First-principles data

crystal  system  functional  remark  result
gaseous W(CO)5(thf)  name: pentacarbonyl(tetrahydrofuran)tungsten  ωB97M-V//ωB97X-D3(BJ)  -  change in the cation's energy on relaxing from the neutral's geometry -0.30 eV; change in the anion's energy on relaxing from the neutral's geometry (the anion is in loosely held pieces) -0.68 eV
gaseous Co(CO)(NO)(thf)  name: carbonyl(nitrosyl)(tetrahydrofuran)cobalt  ωB97M-V//ωB97X-D3(BJ)  spin-contaminated  change in the cation's energy on relaxing from the neutral's geometry -0.30 eV
gaseous W(CO)5(py)  name: pentacarbonyl(pyridine)tungsten  ωB97M-V//ωB97X-D3(BJ)  -  change in the cation's energy on relaxing from the neutral's geometry -0.23 eV; change in the anion's energy on relaxing from the neutral's geometry -0.16 eV
gaseous LaCp2H  name: bis(cyclopentadienyl)hydridolanthanum  ωB97M-V//ωB97X-D3(BJ)  -  change in the cation's energy on relaxing from the neutral's geometry (the cation is rearranged) -1.58 eV; change in the anion's energy on relaxing from the neutral's geometry -0.08 eV